Simulation summary

Formula	Space group	System	Method	Result	measured
monoclinic La₂O₁₂S₃	No. 15	-	DFT (r2SCAN)	volume 14.8 Å³/atom	-
Y2Rh5Zn2	R-3m	-	DFT (r2SCAN)	density 9.00 g/cm³; energy above competing phases 23 meV/atom; cohesive energy 4.91 eV/atom; states at Fermi level 0.66 per eV per atom	-
hexagonal Ga₂LaRh₃	No. 191	-	DFT (PBE)	volume 17.9 Å³/atom	-
trigonal InO₈Sb₂Y	No. 162	-	hybrid DFT (HSE06)	formation energy -1.96 eV/atom	-
hexagonal DyHgSn	No. 194	-	DFT (r2SCAN)	formation energy -0.59 eV/atom	-
trigonal NiSi₄	No. 156	NSP calculation	DFT (r2SCAN)	density 3.47 g/cm³; cohesive energy 4.75 eV/atom; states at Fermi level 0.186 per eV per atom	-
tetragonal F₂Mg	No. 87	-	DFT (r2SCAN)	static dielectric constant 3.8	F2Mg (P42/mnm): static permittivity = 5.5
monoclinic O₈Re₂Sr	No. 14	-	DFT (r2SCAN)	density 4.84 g/cm³; energy above competing phases -195 meV/atom; cohesive energy 5.80 eV/atom	O8Re2Sr (phase not stated): density = 4.95 g/cm³